At the GGA-PBEsol level, K incorporated on the Cs sublattice in AgCsCl<sub>3</sub> [I4/mmm] (1 in 6) shows a substitution energy of 0.36 eV. At the GGA-PBEsol level, B incorporated on the C sublattice (next to 3 Hf, 1 Nb and 2 V) in NbHf<sub>2</sub>VC<sub>4</sub> [P-1] (1 in 16) shows a substitution energy of 0.44 eV. According to LDA, S incorporated on the Cl sublattice in ZrRb<sub>2</sub>ClBr<sub>5</sub> [I4mm] (1 in 4) (remark: doubtful: it includes the strain energy of another functional's geometry) has a substitution energy of 3.05 eV. According to optPBE-vdW, In substituting for Ge in LuCo2Ge2 [I4/mmm] (1 in 10) has a substitution energy of 1.67 eV. At the GGA-PBEsol level, Mn incorporated on the Rh sublattice in Sn<sub>4</sub>PdRhCa<sub>2</sub> [Amm2] (1 in 4) shows a substitution energy of 1.84 eV. At the BEEF-vdW level, Sn substituting for Sb in Ag3SbTe4 [Pmn21] (1 in 4) (remark: doubtful: it includes the strain energy of another functional's geometry) shows a substitution energy of -0.58 eV. According to r2SCAN+rVV10, N incorporated on the C sublattice (next to 3 Si and 1 Ti) in Ti<sub>2</sub>NbSi<sub>2</sub>C<sub>5</sub> [P3m1] (1 in 15) has a substitution energy of -1.29 eV. According to r2SCAN+rVV10, Pb incorporated on the Sb sublattice in Pd<sub>6</sub>Ge<sub>2</sub>Sb [P31m] (1 in 6) (remark: doubtful) has a substitution energy of 0.63 eV.